First-principles data

crystal & case & theory & remark & segregation energy from a substitutional site in bulk RhAl (negative if bound) (most stable site) [eV] \\
\hline
substitutional Ta on the Rh site at the Σ3 (112)[1$\bar{1}$0] symmetric tilt grain boundary of CsCl-type RhAl & one solute atom per 0.87 nm² & RPBE & not checked against measurements & -1.13 \\